First-principles data

With r2SCAN on r2SCAN+rVV10 geometries, we obtain for a surface O atom (bonded to Hf, and to Hf of the adsorbate; 0.1 Å below the adsorbate-free surface's top heavy atom) beside the adsorbed product of the step O-H* + O-Hf(C5H5)(NMe2)2* → (O)2Hf(C5H5)(NMe2)* + HNMe2 (earlier: HfCp(NMe2)3 binds at O-H and loses NMe2 as HNMe2) on amorphous HfO2 with 6.7 OH per nm² (coverage 0.84 per nm²) (remark: one small patch, and a learned potential made the glass; the product may have lower forms) a Bader charge on O in the ground state of -1.20 e and a Bader charge on O in the core-hole state, including the charge of the hole of -0.72 e.
With transition-state theory with Eckart tunneling on r2SCAN-D4//ωB97X-D3(BJ), we obtain for the protolytic elimination of CH3OH from Si(OCH3)4 + N2H4 to form Si(NHNH2)(OCH3)3 in the gas phase (remark: the same calculation in ωB97M-V missed its lab check on rates) a base-10 logarithm of the limiting high-pressure rate constant k_∞ in cm³ molecule⁻¹ s⁻¹ at 100 °C of -28.6, a base-10 logarithm of the limiting high-pressure rate constant k_∞ in cm³ molecule⁻¹ s⁻¹ at 200 °C of -25.7, a base-10 logarithm of the limiting high-pressure rate constant k_∞ in cm³ molecule⁻¹ s⁻¹ at 300 °C of -23.8 and a base-10 logarithm of the limiting high-pressure rate constant k_∞ in cm³ molecule⁻¹ s⁻¹ at 400 °C of -22.3.
Calculations on gaseous MoF5(hmds) (name: (bis(trimethylsilyl)amido)pentafluoromolybdenum) with G0W0@ωB97X-D3(BJ)//ωB97X-D3(BJ) (remark: not checked against measurements) yield an ionization energy of occupied level 31, counted from the highest, degenerate levels grouped of 23.4 eV, an ionization energy of occupied level 32, counted from the highest, degenerate levels grouped of 23.5 eV, an ionization energy of occupied level 33, counted from the highest, degenerate levels grouped of 25.8 eV, an ionization energy of occupied level 34, counted from the highest, degenerate levels grouped of 35.1 eV and an ionization energy of occupied level 35, counted from the highest, degenerate levels grouped of 36.1 eV.
With RPBE//rev-vdW-DF2, we obtain for the reaction AlH3(N(CH3)3)* → AlH2(N(CH3)3)* + H* on Al-terminated γ-TiAl(110) precovered with 8.8 Cl per nm² (surface cell area 1.37 nm²) (remark: the layer has a lower arrangement that the search missed; the surface itself rearranges; counts from the reactant's rearranged layer; the search may have missed a lower arrangement of the layer; may include a further rebuilding of the surface; the layer is metastable; no saddle, as the path falls straight to the products) a highest energy on the proposed pathway, relative to the vapor-phase reactant of -0.33 eV.
Calculations on the gas-phase reaction Ru(C2H5)Cp(CO)2 + Si(OH)(OSiH3)3 → Ru(C2H5)(OH)(CO)2 + Si(OSiH3)3(cyclo[CHCHCHCHCH]) (second reactant: a molecular model of a lone silanol; surface modeled: silica) with ωB97X-D3(BJ) (remark: another of the model's groups binds in the highest saddle, which may lie too low) yield a S(TS) − ΣS(isolated starting reactants) at 298 K and 1 bar for step 2 of 2 on the singlet path of -253.2 J/(mol K) and a ZPE contribution to ΔH‡ referenced to infinitely separated reactants (singlet channel, step 2 of 2) of 6.0 kJ/mol.
Calculations on the third transition structure along the Si–N scission pathway for the aqueous reaction of HF2⁻ with silicon nitride modeled as a Si(OH)3-NHSiH3 cluster (no further explicit waters, etchant at 1 mol/L, associative path; at this point: Si-N breaks) with B3LYP-D4/C-PCM yield an internuclear distance of the scissile Si–N bond to the leaving group of 2.745 Å and an unsigned wavenumber of the imaginary mode of 84 cm⁻¹.
With r²SCAN, we obtain for interstitial H near the interface of Al2O3 on Al0.25Ga0.75N(0001) (5.0 Å into the Al0.25Ga0.75N from interface 2, the N face, (000-1), of Al0.25Ga0.75N against Al2O3, bonded to 1 N at charge +1, bonded to 1 Al + 2 Ga at charge -1, Fermi level at the VBM of Al0.25Ga0.75N, against H2 molecules) (remark: one site in one model; not checked against measurements) a formation energy (q = +1) of -0.32 eV, a formation energy (q = 0) of 2.89 eV and a formation energy (q = -1) of 4.44 eV.
With r²SCAN, we obtain for Ni replacing Si at the coherent interface between C54-TiSi2(001) and O-terminated α-quartz SiO2(0001) (one solute per 0.59 nm² of interface, 1:1 surface-cell match, rotation angle 0.1°, SiO2 under -2.9% and -3.4% in-plane strain, a shortest, c longest) (remark: not checked against measurements; an idealized interface, with no sites tried inside the SiO2) an energy of the solute at its most stable segregation site minus that on a substitutional site in bulk TiSi2 of -1.58 eV.